Computed values

triclinic Mg8Nb7O24(PO4) [P1] / r2SCANh / net spin moment 0.00 μ_B/atom
Hf5W2C6O2 [R-3m] / r2SCAN / ρ 12.71 g/cm3 / decomposition energy (negative if stable) 141 meV atom⁻¹ / cohesive energy 7.85 eV/atom / DOS(E_F) 0.13 per eV per atom
tetragonal MgAl4SiAs6 (106) [I-42d] / r2SCAN / surface energy σ 0.83 J/m^2
tetragonal NbMn2Co4Sn4 [P4/mmm] / r2SCAN / ρ 7.37 g/cm3 / decomposition energy (negative if stable) 261 meV atom⁻¹ / cohesive energy 3.98 eV/atom / DOS(E_F) 0.50 per eV per atom
monoclinic Cs2GeCl4 [C2/m] / r2SCAN+rVV10 / modulus of rigidity 6 GPa / Young's modulus 15 GPa
A15 Mo3Ir (321) / r2SCAN / surface energy σ 3.00 J/m^2
orthorhombic Ti3SnO8 [Cmmm] / r2SCAN+U / theoretical band gap 2.35 eV
Heusler Co2VAl (331) / r2SCAN / E_vac − E_F 4.23 eV
hexagonal Sr5V3O13 [P-6] / r2SCAN+rVV10 / theoretical band gap 2.41 eV
cubic Ti9W9Re8Tc6 [Fm-3m] / PBEsol / ρ 14.46 g/cm3 / decomposition energy (negative if stable) 60 meV atom⁻¹ / DOS(E_F) 0.44 per eV per atom
triclinic scandium chromate [P-1] / r2SCAN+rVV10 / theoretical band gap 2.63 eV
monoclinic Hf5N6 [C2/m] / r2SCAN / cell volume per atom 12.4 Å^3/atom
Ag5Al6O12 [P-62m] / r2SCAN / cell volume per atom 11.2 Å^3/atom
Cu3S2 [P-421m], (100) surface / r2SCAN / E_vac − E_F 5.18 eV
monoclinic CsCo20As6 [Cm] / r2SCAN / modulus of rigidity 25 GPa / Young's modulus 65 GPa
hexagonal Pd4B [P63/mmc] / r2SCAN / net spin moment 0.00 μ_B/atom